Simulation summary

1. Ta3V2Re6Si [Cmmm]: PET-MAD-S 1.6 (machine-learned potential) transverse speed of sound in a polycrystal 2.475 km/s, elastic Debye temperature 333.8 K
2. LaTiO3 [C2/m], (001) surface, 11.7 Å film: r²SCAN mean distance to the nearest neighbour 1.978 Å, distance between the film's outermost nuclei 9.699 Å, shortest distance between two atoms 1.775 Å
3. Y4Ir4Ga [C2/m], point defect Ga_Ir^{×} (9-fold site), 27-atom supercell, referenced to the pure elements: r²SCAN defect formation energy 0.28 eV
4. KNaGdTaO5(100) surface [P4/nmm], 5.6 Å slab: GGA-PBEsol net moment 0.78 μB per atom
5. ScPd2Ag [P4/mmm], point defect Pd_Ag^{×}, 32-atom supercell, referenced to the pure elements: GGA-PBEsol defect formation energy -1.25 eV
6. InGa5NP4As [R3]: r²SCAN density 4.748 g/cm³, mean distance to the nearest neighbour 2.213 Å, lattice constant a 6.581 Å, lattice constant c 18.92 Å, mean distance from In to its nearest neighbour 2.240 Å, mean distance from Ga to its nearest neighbour 2.130 Å
7. Ni5Sb2 [P-1], point defect Bi_Sb (10-fold site), 1/8 substitution: r²SCAN+rVV10+SOC (remark: doubtful: it includes the strain energy of another functional's geometry) substitution energy 1.29 eV
8. InGaSeTe, point defect Mg_In in a sheet, 1/9 substitution: GGA-PBEsol (remark: doubtful) substitution energy -0.13 eV
9. HfPtNiIn [F-43m]: HISS+SOC calculated band gap 0.00 eV
10. TaRh3(0001) surface [P63/mmc], 11.0 Å slab: GGA-PBEsol surface energy 2.70 J/m²
11. Ir7Zn [Fm-3m], point defect C_i^{×}, calculated in a cell of 32 atoms: HISS (remark: doubtful) density of states within about 0.4 eV of the Fermi level 0.464 states/eV per atom
12. Hf2STe3 [C2/m], isolated sheet, 3-layer: r²SCAN+SOC work function 4.79 eV
13. Sc4Zn3Si [R-3m], (10-10) surface, 6.7 Å film: GGA-PBEsol density of states within about 0.2 eV of the Fermi level 0.912 states/eV per atom
14. V3Ga2(100) surface [P4/mbm], 6.5 Å slab: HISS work function 4.55 eV
15. Yb3Cu4Si4 [C2/m]: r²SCAN lattice constant a 7.720 Å, lattice constant b 13.49 Å, lattice constant c 4.119 Å
16. MnNiCu2 [I4/mmm], (100) surface, 7.0 Å film: HSE12s work function 3.94 eV
17. Ta2NbWRu2(100) surface [Cmmm], 4.4 Å slab: GGA-PBEsol surface energy 2.66 J/m²
18. MgZrSe2 [P63/mmc]: r²SCAN mean electron mass 0.59 electron masses
19. NbMo11Al4 [Amm2], point defect V_Mo^{×} (site 5 of 6), 32-atom supercell, referenced to the pure elements: AM05 (remark: doubtful: it includes the strain energy of another functional's geometry) defect formation energy 4.06 eV
20. Y2IrNi(010) surface [P21/m], 6.1 Å slab: GGA-PBEsol surface energy 1.57 J/m²
21. TaNbW14 [Cmmm], point defect Ta_W^{×} (site 2 of 6), calculated in a cell of 32 atoms: r²SCAN mean outward shift of the defect site's first shell of neighbours 0.016 Å, largest shift of a host atom 0.017 Å
22. LaAl3S6 [R3]: GGA-PBEsol shear modulus (Hill average) 30.86 GPa, Young's modulus (Hill average) 81.45 GPa, Poisson's ratio (Hill average) 0.320, longitudinal speed of sound in a polycrystal 5.692 km/s, transverse speed of sound in a polycrystal 2.930 km/s, elastic Debye temperature 365.8 K
23. Pb2SeTe(100) surface [Pmn21], 6.8 Å slab: GGA-PBEsol surface energy 0.46 J/m²
24. Mg2Cd3S2Se3(010) surface [Cm], 8.4 Å slab: HISS calculated smallest direct gap 3.376 eV